Formula	Case	Theory	Remark	Isotropic ¹⁷⁷Hf hyperfine coupling a [MHz]	Axial ¹⁷⁷Hf hyperfine coupling b (A∥ = a + 2b) [MHz]
monoclinic HfO2	native O interstitial (O_i), charge -1, spin 1/2, about C1 symmetry, nucleus: Hf with 8 O at 2.05 to 2.37 Å, 2.35 Å from the atom with the most spin	DD-PBE0 on HSE06 geometries	this charge is never the stable one; the isotropic part lacks core polarization	-8.11	0.24